Computed values

Mg3CdO4 (Pm-3m) (+1% biaxial strain in the (001) plane) was studied in BLYP, where its V/N equals 11.5 Å³ per atom.
Within PET-MAD-S 1.6 (machine-learned potential), GaAlP2 (P3m1) is found to have a V/N of 20.4 Å³ per atom.
Zn3TlPAs2 (P-6m2) (+0.5% biaxial strain in the (0001) plane) was studied in PET-OMat-S (machine-learned potential), where its energy relative to the unstrained structure equals 0.274 meV/atom and its mean in-plane stress σ_∥ (positive = tensile) equals 0.409 GPa.
CdZn2S3 (P3m1) (+1.5% uniaxial strain along [11-20]) was studied in DFT (PBE), where its unit-cell parameter a equals 3.946 Å, its c equals 19.51 Å, its density equals 4.240 g/cm^3, its ⟨d_NN⟩ equals 2.385 Å, its min. Cd–1NN distance equals 2.512 Å and its longest Cd–neighbour distance in the first coordination sphere equals 2.554 Å.
ZrSnS4 (P3m1) was studied in GW (G0W0@PBE), where its theoretical E_gap equals 1.89 eV.
Within DFT (PBE), CsScNb2O7 (P4/mmm) is found to have a CBM effective mass of 0.48 m₀.
Within GFN1-xTB (tight binding), ordered MoS0.75Se1.25 (P3m1) (P3m1 order with 10% unlike pairs) (remark: doubtful: it relaxed to a cell whose proportions differ from the given one's by over 8%) is found to have a ΔE relative to the P3m1 ordered structure (15% unlike pairs) of -10.73 meV/atom.
Within r2SCAN+SOC, InBN2 (R3m) is found to have a ΔE_f of 0.06 eV/atom.